An ordered monolayer of the phosphonic acid C4H11O3P (R-PO(OH)2 → RPO3H* + ½ H2, R = butyl) on pristine Ag(111) was studied in rev-vdW-DF2 (remark: this kind of calculation missed its lab check), where its surface coverage that minimizes the energy per molecule (out of 3.47, 3.97 and 4.63) equals 3.97 molecules/nm². Within GGA-PBEsol, monolayer WS2 with an adsorbed Ni_4 cluster (without surface reaction) (remark: the same calculation in r2SCAN+rVV10 missed its lab check) is found to have an energy of the heaped or upright form less the flat-lying form of 0.52 eV. HCOOH* → HCO* + OH* on Ru(10-11) was studied in rev-vdW-DF2, where its transition-state C–O bond length for the bond being broken equals 1.92 Å, its ν‡ (magnitude of the imaginary frequency, fixed slab) equals 303 cm^-1, its q_ads(TS), net Bader charge equals -0.70 e and its ZPE difference between transition state and initial state equals -0.06 eV. The reaction Ru(EtCp)2 → C14H17Ru* + H* (by C-H scission; Ru(EtCp)2 = bis(ethylcyclopentadienyl)ruthenium) at a full inhibitor layer of hexanethiol (bound by HexSH → C6H13S* + ½ H2; 6.1 per nm²) on bare Cu(111) surface (1.48 nm² periodic slab, gas held at 10 Pa) was studied in transition-state theory on rev-vdW-DF2//r2SCAN+rVV10 (remark: not checked against measurements; a surface atom is drawn up, over an unknown barrier; from a constrained structure, not a true saddle; with estimated vibrations), where its Arrhenius Ea of the reaction from the adsorbed state at 250 °C equals 5.83 eV, its log10 of the rate constant from the adsorbed state in s⁻¹ at 250 °C equals -42.3 and its log10 of the reaction probability at 250 °C equals -58.0. The reaction SiCl2(g) + Cl* → SiCl3* (insertion in a surface bond) at a surface Si atom on Si(001)-2x1:Cl containing one Ge atom in the subsurface position right below the reaction site (2.36 nm² slab cell) was studied in ωB97M-V//r2SCAN+rVV10 with a CCSD(T) cluster correction (remark: not checked against measurements), where its E_ads before reaction (negative = bound) equals -0.29 eV and its reaction energy relative to the separated reactants equals -1.63 eV. Within PBEsol + harmonic transition-state theory on rescaled r2SCAN geometries and vibrations, O_i diffusion in Ti5Si3 in No. 193 (direction of minimum diffusivity, lying in the (001) plane) (remark: not checked against measurements) is found to have a log10 diffusivity (m²/s, T = 100 °C) of -68.8, a log10 diffusivity (m²/s, T = 400 °C) of -40.6, a log10 diffusivity (m²/s, T = 800 °C) of -27.6, an activation energy for diffusion from the Arrhenius slope at 400 °C of 4.69 eV and a common logarithm of the diffusion frequency factor D₀ in m²/s at 400 °C of -5.5. aqueous-phase scission of the gallium–nitrogen bond in Ga(OH)2(H2O)-NHGa(OH)2(H2O) (a molecular model for GaN) by HBr (with 3 extra waters treated explicitly, 1 mol L⁻¹ preassembled etchant, metal first coordinates the incoming group) was studied in PBE0-D3(BJ)/SMD//B3LYP-D4 (remark: this method missed its lab check; includes the metal's uptake of water; the metal may hold too few waters; forms with a further bridge, which can be much lower, were left out), where its Gibbs free energy of association of the separated reactants into the reactant complex at 25 °C equals -35.4 kJ/mol, its relative Gibbs energy of TS1 (Ga-Br formation, 25 °C, separated reactants taken as zero) equals -18.0 kJ/mol, its Gibbs free energy of the intermediate (bond intact, new non-water ligand on the metal) relative to the separated reactants at 25 °C equals -53.6 kJ/mol, its G(TS2) − G(separated reactants) for the Ga–N bond-breaking step at 25 °C equals 10.1 kJ/mol and its free energy of the product complex with respect to the isolated reactants at 25 °C equals -66.2 kJ/mol. Within PBE0-D3(BJ), the gas-phase reaction Cr(CO)5(PEt3) → Cr(CO)5 + PEt3 (remark: this method missed its lab check) is found to have a BDE at 298 K of 221.8 kJ/mol and a ΔS_rxn at 298 K and 1 bar of 198 J/(mol K). An O atom (in C5H10O2; bonded to C, and to Si of the surface) of reacted tBuCOOH (turned into C6H13O2 (with CH3 from the slab, on Si)) on α-cristobalite SiO2 (101) with a trimethylsiloxy grafting density of 2.4 nm⁻² and a surface OH density of 2.4 nm⁻² (θ = 0.61 nm⁻²) was studied in PBEsol ΔSCF on r2SCAN+rVV10 geometries (remark: not checked against measurements; one of several forms of this termination; other products may be lower), where its core-level O 1s binding-energy shift (relative to O bonded to C in gaseous tBuCOOH) equals -0.87 eV. Within ωB97X-D3(BJ), gaseous MoCl5(NCO)⁺ (doublet, rearranged, cation of: pentachloro(isocyanato)molybdenum) is found to have a Hirshfeld charge on Mo of 0.77 e, a lowest Cl Hirshfeld atomic charge of -0.01 e, a highest Hirshfeld charge on any Cl atom of 0.13 e, a Hirshfeld spin on Mo of 0.75, a lowest Hirshfeld spin population (Nα − Nβ) on one Cl atom of 0.00 and a most positive spin population of an individual chlorine atom from Hirshfeld analysis of 0.10. Within B3LYP-D4/C-PCM with no outer waters, aqueous-phase [SnF(OH)3(H2O)2] (octahedral, spin multiplicity 1) is found to have a bond distance between Sn and F of 2.007 Å, a shortest Sn–OH bond length of 2.012 Å, a d_max(Sn–OH) of 2.021 Å, a shortest Sn–OH2 bond length of 2.265 Å and a longest Sn–O(aqua) distance of 2.287 Å. Within rev-vdW-DF2//r2SCAN+rVV10, the reaction NH2* + H2S → SH* + NH3 (surface group's replacement) on AlN(10-10) terminated by Al–NH2 and N–H groups (one per surface Al and N, respectively) (periodic cell with a 0.93 nm² cross section) (remark: not checked against measurements) is found to have an adsorption energy E_ads of the reactant (negative = exothermic) of -0.33 eV, an E_rxn (non-interacting reactants to non-interacting products) of -0.17 eV, an overall reaction energy at the most favourable site found (isolated reactants → isolated products) of -0.35 eV, an energy of reaction with all products still adsorbed, relative to the isolated reactants of -0.55 eV and a desorption energy of the gas-phase product of 0.38 eV.